Relaxed structures from a DFT study of As on In's site at the P core of the 30° Shockley partial in InP (F-43m)

They can include metastable forms and reference structures, such as a clean host or a free molecule. Learned potentials proposed many of the starting structures, and made any amorphous part.

The defect in the dipole's cell (AsIn287P288, charge +1, net moment 1 μB), relaxed in r2SCAN:
576
Lattice="22.3452 -20.4671 0.9988 21.172 20.4671 -0.9253 0 0 16.707" pbc="T T T"
P 13.007 9.786 -0.406
In 27.562 7.235 -0.254
P 27.535 9.806 -0.251
In 15.435 10.63 -0.274
In 29.937 10.661 -0.332
P 17.891 6.378 -0.227
P 25.155 6.386 -0.194
In 20.311 7.222 -0.191
P 20.283 9.778 -0.204
In 22.695 10.625 -0.199
P 15.467 13.192 -0.247
P 22.698 13.182 -0.158
In 17.89 14.043 -0.169
In 25.099 14.036 -0.191
In 25.226 3.826 -0.135
P 17.964 16.601 -0.074
P 25.121 16.589 -0.105
In 20.384 17.471 -0.05
In 15.85 0.419 0.031
In 22.948 0.418 0.022
P 13.51 -0.532 0.136
In 28.001 -2.979 0.234
In 13.569 -3.093 0.283
P 30.532 -7.231 0.391
P 32.977 -3.741 0.369
As 11.149 -6.563 0.497
In 32.951 -6.321 0.484
P 11.204 -4.205 0.52
P 8.779 -7.219 0.684
In 6.328 -3.001 0.751
In 35.417 -2.925 0.851
P 6.402 -0.446 0.88
In 4.064 0.472 1
P 42.965 -0.439 1.105
In 40.569 0.425 1.17
P 4.413 3.003 1.247
P 35.621 -0.391 1.282
In 6.87 3.816 1.305
P 6.928 6.374 1.42
In 35.927 3.891 1.518
P 9.998 -0.717 1.635
P 35.97 6.448 1.556
In 9.363 7.201 1.616
P 11.892 2.895 1.717
P 33.522 3.133 1.69
In 31.145 7.282 1.704
P 31.124 9.838 1.743
In 11.797 10.672 1.664
In 14.301 3.816 1.845
P 14.243 6.372 1.763
P 28.762 6.391 1.829
P 16.653 9.782 1.825
In 26.308 10.619 1.847
In 28.828 3.826 1.888
P 21.525 6.375 1.904
In 16.668 7.224 1.851
In 23.936 7.22 1.894
P 23.902 9.777 1.886
In 19.072 10.631 1.883
P 19.091 13.189 1.923
P 26.287 13.176 1.887
In 21.503 14.044 1.941
P 31.266 -0.452 1.979
P 19.184 2.974 1.953
P 26.429 2.971 1.957
In 21.599 3.82 1.968
P 21.562 16.602 2.035
In 23.968 17.471 2.011
P 24.178 -0.441 2.108
In 12.249 0.386 2.142
In 19.351 0.428 2.131
In 26.58 0.415 2.07
P 16.946 -0.426 2.183
P 19.532 -17.481 2.298
In 21.938 -16.619 2.251
P 22.009 -14.061 2.333
In 24.424 -13.211 2.339
In 22.002 -6.391 2.336
P 21.932 -3.837 2.26
In 17.115 -2.973 2.293
In 24.348 -2.992 2.268
In 33.51 0.664 2.333
In 17.205 -13.195 2.394
P 24.449 -10.652 2.369
P 17.207 -10.638 2.42
In 19.618 -9.795 2.37
In 26.871 -9.809 2.415
P 26.86 -7.25 2.382
P 19.586 -7.239 2.352
In 14.751 -6.384 2.399
P 14.709 -3.84 2.415
P 29.235 -3.839 2.355
In 31.655 -2.95 2.394
In 12.35 -9.802 2.524
P 12.279 -7.193 2.529
In 29.282 -6.396 2.459
In 9.933 -3.161 2.516
P 31.73 -10.691 2.56
P 34.165 -7.22 2.6
In 7.492 -6.415 2.784
In 36.599 -6.398 2.829
P 7.525 -3.878 2.801
In 7.837 0.402 2.815
P 36.659 -3.838 2.921
In 39.104 -3.006 3.021
P 2.978 -0.439 3.106
P 39.371 -0.457 3.24
In 0.586 0.437 3.166
In 36.98 0.377 3.351
P 8.146 2.906 3.377
P 37.099 2.965 3.57
In 34.765 7.294 3.649
In 10.598 3.717 3.745
P 10.589 6.3 3.726
In 32.38 3.989 3.806
P 32.344 6.522 3.797
In 13.004 7.211 3.833
P 13.008 9.784 3.772
In 29.914 10.648 3.848
In 27.553 7.229 3.921
P 27.518 9.788 3.926
In 15.432 10.637 3.903
P 15.456 13.2 3.93
P 15.528 2.97 3.971
P 30.037 2.97 3.963
In 17.957 3.818 4.027
In 25.218 3.818 4.038
P 17.889 6.374 3.952
P 25.149 6.376 3.98
In 20.308 7.221 3.988
P 20.286 9.779 3.972
In 22.698 10.63 3.979
P 22.708 13.19 4.021
In 17.88 14.043 4.014
In 25.111 14.052 3.997
In 30.125 0.388 4.106
P 22.815 2.968 4.063
P 17.942 16.601 4.117
P 25.179 16.613 4.073
In 20.36 17.466 4.133
P 27.734 -0.451 4.196
P 20.581 -0.44 4.204
In 15.668 0.43 4.238
In 22.978 0.416 4.187
P 23.134 -17.474 4.337
In 25.554 -16.611 4.341
In 20.723 -2.99 4.342
In 18.319 -16.628 4.395
P 25.632 -14.056 4.432
In 20.8 -13.21 4.427
P 23.21 -7.244 4.431
In 18.36 -6.395 4.429
P 18.315 -3.841 4.375
P 25.567 -3.848 4.375
In 27.987 -2.995 4.418
P 13.225 -0.433 4.374
P 18.391 -14.064 4.47
In 28.059 -13.215 4.497
P 28.096 -10.652 4.514
P 20.816 -10.649 4.458
In 16 -9.8 4.512
In 23.232 -9.802 4.453
P 15.939 -7.246 4.484
In 25.632 -6.403 4.459
P 32.992 -3.729 4.543
In 13.482 -2.974 4.487
P 13.583 -10.613 4.591
In 30.523 -9.798 4.628
P 30.537 -7.225 4.566
In 11.072 -6.331 4.692
In 32.956 -6.313 4.659
P 11.063 -3.757 4.712
P 8.716 -7.263 4.826
In 6.411 -2.987 4.942
In 35.458 -2.967 5.022
P 6.737 -0.437 5.011
In 4.288 0.432 5.143
In 33.596 0.657 5.131
P 42.885 -0.442 5.296
In 40.493 0.429 5.374
P 4.449 2.983 5.413
P 35.842 -0.467 5.485
In 6.889 3.81 5.461
P 6.938 6.372 5.581
In 35.95 3.908 5.671
P 35.97 6.464 5.726
In 9.368 7.203 5.783
In 11.798 10.675 5.839
P 11.845 2.888 5.928
P 33.566 3.111 5.863
P 14.233 6.361 5.945
In 31.136 7.292 5.905
P 31.125 9.839 5.92
In 14.278 3.799 6.034
In 28.814 3.826 6.031
P 28.755 6.388 6.003
In 16.66 7.218 6.027
P 16.65 9.778 5.998
In 26.303 10.616 6.025
P 19.192 2.975 6.127
P 26.418 2.967 6.131
In 21.605 3.82 6.144
P 21.527 6.374 6.08
In 23.937 7.217 6.069
P 23.899 9.774 6.063
In 19.071 10.627 6.058
P 19.093 13.185 6.096
P 26.29 13.172 6.072
In 21.505 14.044 6.116
P 31.473 -0.38 6.181
P 21.569 16.603 6.201
In 23.974 17.48 6.172
P 16.972 -0.435 6.28
P 24.149 -0.448 6.3
In 19.369 0.427 6.267
In 26.54 0.412 6.271
In 21.924 -16.615 6.429
P 21.925 -3.841 6.444
In 24.341 -2.998 6.449
P 19.514 -17.479 6.475
P 22.003 -14.057 6.51
In 24.417 -13.2 6.517
P 24.449 -10.643 6.544
In 19.611 -9.792 6.547
P 19.568 -7.236 6.523
In 21.987 -6.395 6.51
P 14.714 -3.855 6.534
P 29.262 -3.816 6.528
In 17.109 -2.984 6.453
In 17.206 -13.187 6.568
P 17.198 -10.63 6.599
In 26.874 -9.8 6.593
P 26.87 -7.239 6.558
In 14.756 -6.407 6.591
In 29.295 -6.38 6.634
In 31.684 -2.906 6.569
In 12.105 0.41 6.569
P 31.733 -10.69 6.733
In 12.368 -9.827 6.697
P 12.357 -7.275 6.677
P 34.163 -7.219 6.777
In 7.511 -6.45 6.938
In 9.913 -3.09 6.94
In 36.597 -6.4 7.02
P 7.522 -3.905 7.015
P 36.646 -3.842 7.129
In 39.083 -2.989 7.211
P 3.007 -0.427 7.198
In 7.679 0.453 7.242
In 0.609 0.438 7.283
P 39.31 -0.436 7.464
In 36.918 0.463 7.605
P 8.094 2.968 7.583
P 9.933 -0.62 7.749
P 37.095 3.022 7.757
In 34.76 7.282 7.837
In 10.564 3.749 7.943
P 10.579 6.324 7.907
P 13.009 9.791 7.948
In 32.365 3.902 7.954
P 32.353 6.459 7.963
In 13 7.22 8.011
In 29.903 10.637 8.02
P 15.559 2.978 8.143
P 29.999 3 8.129
P 17.897 6.389 8.127
In 27.547 7.213 8.1
P 20.284 9.782 8.15
P 27.511 9.771 8.102
In 15.437 10.634 8.08
P 15.469 13.195 8.108
In 30.18 0.451 8.211
P 22.813 2.966 8.244
In 17.973 3.839 8.198
In 25.22 3.815 8.219
P 25.142 6.371 8.16
In 20.316 7.227 8.163
In 22.696 10.627 8.156
P 22.698 13.184 8.2
In 17.892 14.045 8.188
In 25.099 14.036 8.171
P 27.786 -0.437 8.343
P 17.963 16.603 8.281
P 25.127 16.59 8.251
In 20.384 17.471 8.306
P 20.538 -0.433 8.391
In 15.865 0.447 8.386
In 22.945 0.412 8.375
P 23.14 -17.474 8.502
In 25.562 -16.613 8.501
P 25.579 -3.841 8.549
In 20.709 -2.984 8.52
P 13.527 -0.477 8.492
In 18.33 -16.617 8.58
P 18.392 -14.055 8.647
P 25.635 -14.057 8.598
In 20.801 -13.205 8.605
P 20.818 -10.645 8.631
In 23.234 -9.798 8.63
P 23.214 -7.241 8.6
In 18.366 -6.389 8.616
In 25.636 -6.397 8.632
P 18.299 -3.833 8.553
In 13.551 -3.028 8.645
In 28 -2.982 8.586
In 28.065 -13.224 8.665
P 28.096 -10.66 8.688
In 15.986 -9.795 8.695
P 15.955 -7.237 8.681
P 30.532 -7.23 8.744
P 32.977 -3.739 8.722
P 13.574 -10.624 8.791
In 30.522 -9.804 8.803
In 11.173 -6.565 8.83
In 32.952 -6.32 8.837
P 11.231 -4.05 8.854
P 8.739 -7.287 8.991
In 6.339 -3.002 9.108
In 35.417 -2.923 9.204
P 6.394 -0.441 9.237
In 4.058 0.472 9.356
P 42.965 -0.439 9.46
In 40.569 0.427 9.524
P 35.621 -0.389 9.634
P 4.409 3.005 9.601
In 6.859 3.836 9.661
P 6.925 6.39 9.775
In 35.925 3.895 9.873
P 35.966 6.451 9.914
P 9.979 -0.633 9.992
P 33.521 3.135 10.046
In 9.363 7.206 9.972
In 11.798 10.674 10.019
P 11.897 2.924 10.072
P 14.248 6.385 10.117
In 31.144 7.282 10.058
P 31.131 9.832 10.088
In 14.307 3.831 10.197
In 28.827 3.822 10.242
P 28.762 6.384 10.182
In 16.673 7.231 10.206
In 23.937 7.221 10.248
P 16.656 9.788 10.179
P 23.904 9.778 10.241
In 19.076 10.635 10.238
In 26.309 10.623 10.196
P 26.31 13.18 10.241
P 31.266 -0.451 10.333
P 19.186 2.977 10.307
P 26.428 2.968 10.311
In 21.6 3.822 10.322
P 21.526 6.377 10.258
P 19.097 13.193 10.28
In 21.511 14.045 10.301
In 26.579 0.413 10.424
P 21.565 16.603 10.39
In 23.972 17.47 10.364
P 16.952 -0.426 10.534
P 24.178 -0.443 10.461
In 12.25 0.416 10.493
In 19.354 0.429 10.485
P 19.531 -17.48 10.65
In 21.937 -16.618 10.604
P 21.933 -3.837 10.612
In 17.112 -2.977 10.646
In 24.348 -2.993 10.621
P 22.007 -14.059 10.685
In 17.201 -13.194 10.746
In 24.424 -13.21 10.693
P 24.447 -10.651 10.72
In 19.614 -9.794 10.722
P 26.858 -7.251 10.734
P 19.59 -7.238 10.696
In 22.004 -6.392 10.684
P 29.235 -3.839 10.709
In 31.655 -2.95 10.747
In 33.51 0.665 10.688
P 17.204 -10.638 10.77
In 26.87 -9.81 10.768
In 14.759 -6.403 10.783
In 29.281 -6.397 10.811
P 14.717 -3.848 10.752
In 9.958 -3.096 10.83
P 31.731 -10.687 10.915
In 12.374 -9.823 10.913
P 12.365 -7.271 10.954
P 34.165 -7.218 10.954
In 7.532 -6.436 11.084
P 7.562 -3.886 11.14
In 36.599 -6.396 11.183
In 7.827 0.434 11.163
P 36.658 -3.836 11.275
In 39.104 -3.005 11.375
P 2.978 -0.439 11.464
In 0.587 0.437 11.521
P 39.372 -0.456 11.594
In 36.98 0.378 11.705
P 8.138 2.929 11.732
P 37.099 2.965 11.924
In 34.771 7.283 12.022
In 10.595 3.722 12.101
P 10.588 6.304 12.083
P 13.008 9.785 12.127
In 32.38 3.992 12.162
P 32.344 6.525 12.153
In 13.004 7.213 12.189
In 29.923 10.653 12.183
P 15.53 2.972 12.323
P 30.037 2.972 12.319
P 17.891 6.376 12.306
P 25.153 6.379 12.334
In 20.311 7.224 12.342
In 27.557 7.233 12.271
P 20.29 9.782 12.327
P 27.526 9.792 12.275
In 15.432 10.638 12.257
In 22.703 10.633 12.333
P 15.456 13.201 12.284
In 25.138 14.05 12.349
P 22.817 2.971 12.418
In 17.958 3.82 12.38
In 25.22 3.821 12.391
P 22.728 13.193 12.379
In 17.88 14.044 12.368
P 25.19 16.612 12.424
In 22.981 0.42 12.541
In 30.125 0.389 12.461
P 17.943 16.601 12.47
In 20.361 17.466 12.486
P 27.735 -0.451 12.551
P 20.585 -0.436 12.559
In 15.671 0.43 12.583
P 23.133 -17.473 12.69
In 18.319 -16.628 12.748
In 25.553 -16.611 12.697
P 18.325 -3.839 12.726
P 25.567 -3.847 12.729
In 20.73 -2.986 12.695
P 13.23 -0.436 12.715
P 18.391 -14.063 12.822
P 25.631 -14.055 12.787
In 20.8 -13.209 12.78
P 20.816 -10.648 12.809
In 23.232 -9.801 12.806
P 15.995 -7.253 12.843
P 23.211 -7.243 12.783
In 18.399 -6.392 12.788
In 25.633 -6.403 12.812
In 13.49 -2.979 12.812
In 27.988 -2.994 12.772
In 28.058 -13.213 12.857
P 28.095 -10.651 12.87
In 16.01 -9.804 12.871
P 30.535 -7.224 12.92
P 32.991 -3.728 12.897
P 13.599 -10.631 12.981
In 30.522 -9.797 12.983
In 11.118 -6.35 13.006
In 32.955 -6.312 13.013
P 11.072 -3.77 13.036
P 8.747 -7.258 13.162
In 6.425 -2.995 13.259
In 35.457 -2.967 13.376
P 6.743 -0.443 13.355
In 4.294 0.43 13.498
In 33.596 0.657 13.486
P 42.885 -0.442 13.65
In 40.494 0.429 13.728
P 35.842 -0.467 13.838
P 4.45 2.981 13.768
In 6.89 3.806 13.824
P 6.938 6.369 13.941
In 35.954 3.899 14.03
P 35.979 6.453 14.092
In 9.367 7.203 14.14
P 33.567 3.11 14.217
In 11.797 10.674 14.193
P 11.841 2.866 14.282
P 14.23 6.351 14.299
In 31.142 7.307 14.259
P 31.135 9.862 14.27
In 14.272 3.786 14.387
In 28.818 3.835 14.385
P 21.53 6.377 14.434
P 28.761 6.401 14.356
In 16.657 7.213 14.38
In 23.941 7.22 14.422
P 16.649 9.774 14.352
P 23.907 9.778 14.418
In 19.07 10.625 14.411
In 26.313 10.617 14.372
P 19.095 13.184 14.448
P 26.326 13.172 14.435
P 31.473 -0.38 14.535
P 19.193 2.977 14.481
P 26.422 2.974 14.485
In 21.606 3.823 14.498
In 21.507 14.044 14.465
In 23.976 17.48 14.518
P 16.974 -0.433 14.63
In 19.371 0.43 14.62
In 26.543 0.418 14.625
P 21.572 16.602 14.552
P 24.152 -0.444 14.654
P 19.515 -17.478 14.828
In 21.924 -16.615 14.783
P 21.93 -3.838 14.799
In 17.124 -2.978 14.802
In 24.345 -2.994 14.803
P 22.003 -14.057 14.863
In 17.212 -13.191 14.925
In 24.417 -13.2 14.872
P 24.449 -10.642 14.898
In 19.62 -9.793 14.904
In 26.874 -9.799 14.949
P 19.588 -7.236 14.887
P 26.869 -7.239 14.913
In 14.817 -6.399 14.93
In 22.003 -6.393 14.869
P 14.726 -3.856 14.868
P 29.262 -3.816 14.882
In 31.684 -2.905 14.923
In 12.106 0.379 14.912
P 17.21 -10.635 14.957
In 29.294 -6.379 14.989
P 31.732 -10.69 15.088
In 12.376 -9.799 15.065
P 12.395 -7.224 15.055
P 34.162 -7.219 15.13
In 7.548 -6.441 15.265
In 9.914 -3.173 15.255
In 36.595 -6.401 15.373
P 7.508 -3.907 15.362
P 36.646 -3.843 15.483
In 39.083 -2.991 15.564
P 3.01 -0.428 15.551
In 0.611 0.437 15.637
In 7.705 0.413 15.589
P 39.312 -0.439 15.818
P 8.105 2.935 15.935
In 36.919 0.457 15.96
P 9.952 -0.711 16.097
P 37.1 3.015 16.114
In 34.762 7.282 16.191
In 10.567 3.738 16.296
In 32.367 3.905 16.307
P 10.579 6.315 16.26
P 32.354 6.465 16.316
In 12.999 7.214 16.364
P 15.547 2.954 16.497
P 30.001 3.005 16.483
In 30.181 0.454 16.565
P 22.818 2.972 16.598
In 17.963 3.826 16.551
P 20.54 -0.429 16.745
P 27.787 -0.434 16.696
P 23.141 -17.474 16.856
In 18.332 -16.619 16.935
In 25.563 -16.614 16.854
P 18.301 -3.83 16.908
P 25.581 -3.838 16.904
In 20.713 -2.98 16.874
P 18.397 -14.058 17.003
P 25.635 -14.059 16.952
In 20.804 -13.206 16.961
In 28.065 -13.228 17.022
P 28.096 -10.662 17.043
P 20.823 -10.647 16.988
In 23.238 -9.798 16.986
P 15.969 -7.239 17.035
P 23.219 -7.24 16.962
In 18.383 -6.386 16.975
In 25.639 -6.395 16.989
P 13.582 -10.617 17.145
In 16 -9.799 17.05
In 30.521 -9.804 17.157
